Calculated properties

crystal, space group, case, observed, functional, remark, result
Zn4Bi2S (zinc bismuth sulfide), P4/mmm, -, -, DFT (LDA), -, D(E) averaged from about 0.2 eV below to about 0.2 eV above E_F 0.273 states/eV per atom
Fe-Pt-Pd-Ni compound FePtPdNi, Pmmm, biaxially strained by -1.2% in the (010) plane, -, WC, -, D(E) averaged from about 0.2 eV below to about 0.2 eV above E_F 0.874 states/eV per atom; ⟨v_F⟩ 3.182 10⁵ m/s; spin polarisation in the vicinity of the Fermi level -53.89 %; largest local magnetic moment (spin contribution) 3.199 μB
Li6CoPb2, P-62m, -, -, DFT-PBE, -, D(E) averaged from about 0.2 eV below to about 0.2 eV above E_F 0.626 states/eV per atom; spin polarisation in the vicinity of the Fermi level -57.20 %; largest local magnetic moment (spin contribution) 1.429 μB
L10 NiFe, P4/mmm, P = 6 GPa, "Fe0.5Ni0.5 (alloy, Fm-3m) at ambient pressure: ordered moment 2.54 μB (single crystal, for Fe, 300 K, disordered, neutron scattering)", WC, -, D(E) averaged from about 0.2 eV below to about 0.2 eV above E_F 0.644 states/eV per atom; ⟨v_F⟩ 4.489 10⁵ m/s; spin polarisation in the vicinity of the Fermi level -16.62 %; largest local magnetic moment (spin contribution) 2.452 μB
Ga-Al compound GaAl7, Cmmm, uniaxial [010] strain of -1%, -, DFT-PBE, -, D(E) averaged from about 0.2 eV below to about 0.2 eV above E_F 0.422 states/eV per atom
Fe-Pd-Ni compound FePd2Ni3, P4mm, -, -, DFT-PBEsol, -, D(E) averaged from about 0.2 eV below to about 0.2 eV above E_F 1.351 states/eV per atom; spin polarisation in the vicinity of the Fermi level -70.77 %; largest local magnetic moment (spin contribution) 2.765 μB
CuCdGaO3, P3m1, at 8 GPa, -, DFT-r2SCAN, "doubtful: the average over energy may be far from the value at the Fermi level itself, and can even change the other way", D(E) averaged from about 0.2 eV below to about 0.2 eV above E_F 0.644 states/eV per atom
La-Co-Ni compound La2CoNi, R3m, P = 4 GPa, -, DFT-PBEsol, -, D(E) averaged from about 0.2 eV below to about 0.2 eV above E_F 1.211 states/eV per atom
CrHfN2 (chromium hafnium nitride), P4/mmm, -, -, DFT (LDA), -, D(E) averaged from about 0.2 eV below to about 0.2 eV above E_F 0.360 states/eV per atom; ⟨v_F⟩ 5.657 10⁵ m/s; spin polarisation in the vicinity of the Fermi level 15.83 %; largest local magnetic moment (spin contribution) 2.506 μB
hexagonal diamond tin, P6_3/mmc, "under biaxial strain of -3% in the (11-20) plane, other dimensions fixed", -, DFT-PBEsol, -, D(E) averaged from about 0.2 eV below to about 0.2 eV above E_F 0.049 states/eV per atom; energy difference ΔE with respect to the unstrained lattice 21.46 meV per atom; average in-plane stress (tensile positive) -3.494 GPa
NiSb2, Pnnm, -1% biaxial strain in the (010) plane, -, DFT (LDA), -, D(E) averaged from about 0.2 eV below to about 0.2 eV above E_F 0.406 states/eV per atom; energy difference ΔE with respect to the unstrained lattice 2.734 meV per atom; average in-plane stress (tensile positive) -2.177 GPa
fluorite-type SnO2, Fm-3m, -, -, DFT (LDA), -, D(E) averaged from about 0.2 eV below to about 0.2 eV above E_F 0.050 states/eV per atom
Mn3Fe3Sn2, P-6m2, -0.5% biaxial strain in the (0001) plane, -, DFT-PBEsol, -, D(E) averaged from about 0.2 eV below to about 0.2 eV above E_F 0.792 states/eV per atom; spin polarisation in the vicinity of the Fermi level 27.02 %; largest local magnetic moment (spin contribution) 1.867 μB; energy difference ΔE with respect to the unstrained lattice 0.682 meV per atom; average in-plane stress (tensile positive) -1.543 GPa
zirconium monotelluride, P-6m2, -, -, SCAN, doubtful, D(E) averaged from about 0.2 eV below to about 0.2 eV above E_F 0.147 states/eV per atom
Ir-Co-Cu-Al compound IrCoCuAl, F-43m, -, -, DFT (LDA), -, D(E) averaged from about 0.2 eV below to about 0.2 eV above E_F 1.068 states/eV per atom; ⟨v_F⟩ 2.734 10⁵ m/s; spin polarisation in the vicinity of the Fermi level -54.15 %; largest local magnetic moment (spin contribution) 0.743 μB
Pd2AuIn, Fm-3m, at 10 GPa, -, DFT-PBEsol, -, D(E) averaged from about 0.2 eV below to about 0.2 eV above E_F 0.362 states/eV per atom; ⟨v_F⟩ 9.349 10⁵ m/s
KGdIr2Se6, P4/mmm, on the lattice of KGdIr2S6, -, DFT-PBE, -, D(E) averaged from about 0.2 eV below to about 0.2 eV above E_F 0.602 states/eV per atom; spin polarisation in the vicinity of the Fermi level -1.85 %
MnCoAlSi (manganese cobalt aluminum silicide), F-43m, uniaxial [111] strain of -0.75%, -, optB88-vdW, doubtful, D(E) averaged from about 0.2 eV below to about 0.2 eV above E_F 0.680 states/eV per atom
YTaAg3Ga3, P-4m2, +0.5% biaxial strain in the (110) plane, -, DFT-PBE, doubtful, D(E) averaged from about 0.2 eV below to about 0.2 eV above E_F 0.498 states/eV per atom
C15 ZrV2, Fd-3m, -, -, AM05, -, D(E) averaged from about 0.2 eV below to about 0.2 eV above E_F 1.889 states/eV per atom
Sr2TiNbO6 (strontium titanium niobium oxide), P4/mmm, -, -, PW91, "doubtful: the k-mesh, or the interpolation on it, may be too coarse", D(E) averaged from about 0.2 eV below to about 0.2 eV above E_F 0.192 states/eV per atom
In3GaSe4 (indium gallium selenide), Cmmm, -, -, DFT-PBEsol, -, D(E) averaged from about 0.2 eV below to about 0.2 eV above E_F 0.399 states/eV per atom
WMoN2Br2, P-6m2, -, -, DFT (LDA), -, D(E) averaged from about 0.2 eV below to about 0.2 eV above E_F 0.688 states/eV per atom
awaruite (Ni3Fe), -, uniaxial [001] strain of +1%, "unstrained Ni3Fe (Cu3Au type, Pm-3m): ordered moment 2.99 μB (for Fe, ordered state)", DFT-PBE, -, D(E) averaged from about 0.2 eV below to about 0.2 eV above E_F 0.711 states/eV per atom; spin polarisation in the vicinity of the Fermi level -57.96 %; largest local magnetic moment (spin contribution) 2.842 μB
Ti-Ga-Al compound Ti4GaAl3, Cmmm, -, -, DFT-PBEsol, -, D(E) averaged from about 0.2 eV below to about 0.2 eV above E_F 0.858 states/eV per atom
beta′-CuZn, -, -, "shear modulus 36.9 GPa (298 K, Hill average of single-crystal elastic constants, ultrasonic), C11 129 GPa (B2, single crystal, 298 K), C12 109.1 GPa (beta-brass, single crystal, 298 K, ultrasonic pulsing); CuZn (bcc): Young's modulus 98.067 GPa (polycrystal)", WC, -, D(E) averaged from about 0.2 eV below to about 0.2 eV above E_F 0.244 states/eV per atom; ⟨v_F⟩ 13.56 10⁵ m/s; Hill shear modulus 36.32 GPa; polycrystalline Young's modulus (Hill) 100.0 GPa; elastic stiffness constant C11 143.2 GPa; elastic stiffness constant C12 131.8 GPa
Fe6PtGe, P4/mmm, "-2.4% uniaxial strain along [001], other dimensions held", -, DFT-PBE, -, D(E) averaged from about 0.2 eV below to about 0.2 eV above E_F 0.745 states/eV per atom; spin polarisation in the vicinity of the Fermi level -22.77 %; largest local magnetic moment (spin contribution) 2.567 μB; energy difference ΔE with respect to the unstrained lattice 4.449 meV per atom; longitudinal stress in uniaxial tension (+) or compression (−) -4.824 GPa
AuAlSe2 (gold aluminum selenide), P-3m1, -, -, DFT-PBEsol, -, D(E) averaged from about 0.2 eV below to about 0.2 eV above E_F 0.329 states/eV per atom; ⟨v_F⟩ 3.926 10⁵ m/s
PbGe (lead germanide), F-43m, uniaxial [111] strain of -0.8%, -, DFT-PBEsol, -, D(E) averaged from about 0.2 eV below to about 0.2 eV above E_F 0.161 states/eV per atom; ⟨v_F⟩ 8.194 10⁵ m/s; energy difference ΔE with respect to the unstrained lattice 0.494 meV per atom; longitudinal stress in uniaxial tension (+) or compression (−) -0.594 GPa
Ti-V-Zn compound TiVZn6, P4/mmm, uniaxial [110] strain of +1%, -, PW91, -, D(E) averaged from about 0.2 eV below to about 0.2 eV above E_F 0.661 states/eV per atom
Rb2WCl6, Fm-3m, -, -, DFT-PBE, -, D(E) averaged from about 0.2 eV below to about 0.2 eV above E_F 1.336 states/eV per atom; Hill shear modulus 5.33 GPa; polycrystalline Young's modulus (Hill) 13.74 GPa; elastic stiffness constant C11 16.21 GPa; elastic stiffness constant C12 8.16 GPa; elastic stiffness constant C44 6.43 GPa
Hf4TiN5 (hafnium titanium nitride), C2/m, -, -, DFT-PBE, -, D(E) averaged from about 0.2 eV below to about 0.2 eV above E_F 0.353 states/eV per atom